compound, space group, system, functional, remark, result
diamond cubic silicon, -, "interstitial B atom (B_i), net spin 0 μB at charge +1 and 1 μB at charge 0", DD-r²SCAN + one-dimensional multiphonon theory with HSE06 coupling, "one charge is never the lowest (negative U); the carrier changes its orbital on the way; from an extrapolated curve; other routes probably dominate; such values missed their lab check badly, and real capture can be far faster", "direct multiphonon-emission cross section for conduction-band electron capture at 300 K, q = +1 4e-15 cm²"
the gas-phase dissociative electron attachment e⁻ + NbO(OH)2 → Nb(OH)2 + O⁻, -, -, CCSD(T)//ωB97X-D3(BJ), not checked against measurements; some of this molecule's thresholds have a large triples correction, 0 K thermochemical limit for the reaction 5.98 eV
Ti-doped polar orthorhombic HfO2 (Pca2₁) with Ti on 3.12% of cation sites, -, "stress-free, one quasi-random Hf31TiO64 cell", r²SCAN+rVV10, -, "tr(ε^S)/3 (static, relative) 22.0; static dielectric constant along the long a axis at fixed strain 19.6; constant-strain static dielectric constant, b-axis component 24.0; static k value along the polar c axis at fixed strain 22.4"
amorphous SiO2 with 4.1 OH/nm², -, "reaction O-[C4H12NSi]* + HfCp2Cl2 → O-Hf(C5H5)2Cl* + [C4H12NSi]Cl (HfCp2Cl2 = dichlorobis(cyclopentadienyl)hafnium) at a full inhibitor layer of bis(dimethylamino)dimethylsilane (bound by SiMe2(NMe2)2 + H* → SiC4H12N* + C2H7N; 2.1 per nm²), less one molecule per cell,, 1.45 nm² cell, gas at 10 Pa", transition-state theory on ωB97M-V//r²SCAN+rVV10, not checked against measurements; a spectator ligand has slipped on or left its metal; one patch of a glass that a learned potential made; the reference layer relaxed to a lower form; the slab has a lower form; with estimated vibrations, log10 of the rate constant from the adsorbed state in s⁻¹ at 250 °C -17.1
grain-boundary diffusion of O along the (10-12)[1-210] symmetric tilt boundary of hcp Ru, -, -, r²SCAN, this method missed its lab check, ΔE_sub of O relative to the most stable O state there 0.47 eV; energy of interstitial O above the most favourable O configuration there 0.00 eV
a-InGaZnO4 obtained at a quenching rate of 3 K ps⁻¹, -, "H atom (neighbours In at 1.83 Å (which has 3 O), In at 1.97 Å (5 O); nearest O at 2.67 and 2.69 Å) at an O vacancy holding one H (charge +1; as H on metal; the missing O was bonded to 2 In and 1 Zn; nearest metals Zn at 2.1 Å, In at 2.1 Å, In at 2.1 Å, Ga at 3.0 Å and Zn at 3.5 Å)", HSE06 on r²SCAN geometries, "such values missed their lab check, which had only other elements; a learned potential made the glass", C_Q (e²qQ/h) of ²H 0.062 MHz; asymmetry parameter of the nuclear quadrupole interaction 0.23
Si(001)-(2×1):H, -, "neutral N atom on Si's site, 2.36 nm² cell", r²SCAN+rVV10, "includes a rearrangement of the surface; its k-points omit Γ, so the gap may be too wide", "highest occupied level of the slab (with N in the fourth atomic layer (under a dimer row), relative to vacuum) -4.84 eV; lowest unoccupied level of the slab (with N in the fourth atomic layer (under a dimer row), relative to vacuum) -3.90 eV; highest occupied level of the slab (with N in the sixth atomic layer, relative to vacuum) -4.84 eV; lowest unoccupied level of the slab (with N in the sixth atomic layer, relative to vacuum) -3.97 eV"
slab of GaN with Si3N4-covered polar faces, -, "N vacancy (charge -1; 5.1 Å into the amorphous Si3N4 from the interface at the Ga face (0001) of GaN; nearest its centre are Si at 1.4 Å, Si at 1.9 Å and N at 2.6 Å) in a stack", PBEsol on HSE06 geometries, atoms' shifts narrowly missed their lab check; one small model of the interface; includes a wider rearrangement of the stack, "initial-state contribution to the defect-induced N 1s binding-energy shift of an atom 3.3 Å from the defect's center -0.59 eV; initial-state contribution to the defect-induced Si 2p binding-energy shift ΔEB of an individual atom 3.3 Å from the defect center (algebraically lower of 2 distinct shifts at that distance) -0.77 eV; change in Si 2p binding energy on introducing the defect (initial-state model, single atom, higher in value of 2 kinds of site 3.3 Å from the defect centre) -0.15 eV"
Ta(CH3) on N-terminated ε-TaN(10-11), -, -, optB88-vdW//rev-vdW-DF2, the same calculation in rev-vdW-DF2 missed its lab check, formation energy referenced to solid Ta and gas-phase CH4 and H2 0.79 eV
gaseous Ti(NEtMe)2, -, name: bis(ethylmethylamido)titanium, ωB97M-V//ωB97X-D3(BJ), -, Ti 3d contribution to the hole orbital after ionisation without geometry relaxation 51 %; Ti 4s contribution to the hole orbital after ionisation without geometry relaxation 42 %; RMS radius of the orbital vacated by vertical ionization 1.7 Å
4-atom Ru cluster on β-Si3N4(10-10) with 4.5 NH2 and 4.5 NH per nm², -, "lowest form found, unreacted with the surface", r²SCAN+rVV10, this method missed its lab check; may include a change of the surface itself; rests on an intact structure that is metastable against reacting with the surface, energy per atom to break the cluster up completely into isolated adatoms on the surface 2.10 eV; E_(N−1) + E1 − EN (adsorbed clusters and isolated adatom) 3.40 eV
single Sn atom on freestanding 1H-MoSe2 monolayer with one Se vacancy in the top Se layer, -, -, HSE06+rVV10 on r²SCAN+rVV10 geometries, the same calculation in r2SCAN+rVV10 missed its lab check, "maximum binding energy over all sites, relative to the free atom (positive = bound) 3.95 eV; penetration transition-state energy vs. free atom 2.14 eV; most favourable site energy, adatom on the perfect sheet taken as zero -2.84 eV; ETS for penetration vs. adatom on the pristine sheet 3.25 eV"
pair of neutral Ru and I atoms in vacuum, -, lowest electronic state found, scalar-relativistic r²SCAN, -, ε_HOMO(R = 0.8 Å) -4.52 eV; ε_HOMO(R = 0.9 Å) -4.96 eV; ε_HOMO(R = 1 Å) -5.16 eV; ε_HOMO(R = 1.1 Å) -5.15 eV; ε_HOMO(R = 1.2 Å) -4.44 eV; ε_HOMO(R = 1.3 Å) -5.10 eV
amorphous indium gallium zinc oxide with an atomic ratio of In:Ga:Zn = 2:1:1, -, "In atom (with a share of the trapped electrons; neighbours O at 2.03, 2.10 and 2.16 Å; nearest metal Zn at 2.67 Å; 1.83 Å from the defect) at an O vacancy (charge 0; the missing O was bonded to 3 In and 1 Zn; nearest metals Zn at 1.7 Å, In at 1.8 Å, In at 2.2 Å, In at 2.6 Å and Zn at 3.5 Å)", LAK ΔSCF on r²SCAN geometries, not checked against measurements; a learned potential made the glass, ΔBE(In 3d) relative to the In mean in the defect-free film -0.37 eV
gaseous SiF2(NMe2)⁻, -, "singlet, anion of: (dimethylamido)difluorosilicon", ωB97X-D3(BJ), -, ZPE correction 2.358 eV
SiCl(SH)⁻(g) → SiCl⁻(g) + SH(g), -, -, ωB97M-V//ωB97X-D3(BJ), not checked against measurements, energy change on dissociation at 0 K 3.45 eV
"atomic Cl adsorbed on hydroxylated bixbyite In2O3(111), with 3.4 bridging OH per nm²", -, coverage 0.56 per nm², r²SCAN+rVV10, "a self-trapped state could be lower; the gap nearly closes, so it's sensitive to the cell and method", "total Bader charge summed over the adsorbate atoms, net of nuclear charge -0.70 e; ΔE_vac on adsorption 0.26 eV; absolute Hirshfeld spin moment of the adsorbate 0.00 μB"
Se on Mo's site in free-standing monolayer 2H-MoSe2, -, -, HSE06, -, favoured charge state q for EF in the middle of the gap 0.00 e; maximum stable charge state 1 e; most negative stable charge state -1 e
an isolated pair of neutral B and P atoms, -, lowest electronic state found, scalar-relativistic r²SCAN, -, ε_HOMO(R = 0.3 Å) -9.08 eV; ε_HOMO(R = 0.35 Å) -8.58 eV; ε_HOMO(R = 0.4 Å) -8.11 eV; ε_HOMO(R = 0.45 Å) -7.73 eV; ε_HOMO(R = 0.5 Å) -7.44 eV; ε_HOMO(R = 0.6 Å) -7.11 eV
cuprous oxide (Cu2O), No. 224, "O monovacancy complexed with an interstitial H atom (V_O–H_i), charge +1, D2d but nearly Td symmetry, local vibrational mode: the highest of 2, 2-fold degenerate", HSE06 at r²SCAN's lattice, the H fills the vacancy, "harmonic vibrational frequency (72-site supercell, single k-point) 1269 cm-1"
Al2Ti, No. 65, "single Al self-diffusion hop by the vacancy mechanism, 2.86 Å jump with fractional vector 0.5, -0.17, 0, from the 2d Al site to the 4j Al site, with the a axis shorter than b", PBEsol + a wind-force scattering model, the same calculation in r2SCAN missed its lab check; the scattering model may not suit this case; its sign is often wrong in transition metals, "wind effective valence times resistivity, K, with the current parallel to the atomic jump (negative sign for a wind force along the electron flow) -62 micro-ohm cm"
GaAs, F-43m, "ordered alloy with Sb on 1 of 8 As sites, neutral Ga8As7Sb cell of symmetry F-43m, in shear on (111) along [11-2], other stresses relaxed", RPBE, -, τ_true at shear strain γ = 1.4% 0.42 GPa; τ_true at shear strain γ = 3.5% 1.03 GPa; τ_true at shear strain γ = 7% 1.94 GPa; τ_true at shear strain γ = 10.5% 2.74 GPa; τ_true at shear strain γ = 14% 3.39 GPa; τ_true at shear strain γ = 17.5% 3.92 GPa
"a-SiO2 (1 OH per 6 Si, Si36O75H6 supercell)", -, "reaction Si-OH + HCl → Si-Cl + H2O of one molecule with one Si-OH bond, at one 1.62 Å bond picked as typical, with the attacked Si bonded to 4 O, and the leaving O to 1 H and 1 Si at an angle of 114° to the bond", r²SCAN+rVV10, "barely checked against measurements; the glass is a bond-switching model; probably about 0.2 eV too low, to judge by coupled cluster on molecules; the highest of 2 saddles", ETS (vs. free gas + empty glass) 0.89 eV; barrier to reaction from the molecule's energetically most favourable state beside the bond 1.40 eV
PdSi, Pnma, Pd on Si's site paired with one Si vacancy, r²SCAN, this method missed its lab check on diffusion in compounds, "activation energy for migration along [010] 0.67 eV; activation energy Q for diffusion ∥ b, defect formation energy plus migration barrier, stoichiometric compound at 300 °C 3.31 eV; activation energy for b-axis migration, measured from the lowest-lying metastable configuration on the path 0.41 eV"